First-principles data

Calculations on a neutral aluminum antisite on the copper site in TaCu2Al [P4/mmm] (32-atom cell, from the pure elements) with r2SCAN+SOC (remark: doubtful: it includes the strain energy of another functional's geometry) yield a formation energy of 0.0 eV.